{"compound": "La2Pt3AgAl4", "space_group": "P-4m2", "method": "r²SCAN", "absorption of a small sphere in water (400 to 700 nm) [μm²/μm³]": 27, "absorption of a small sphere in water (700 to 1350 nm) [μm²/μm³]": 5.2}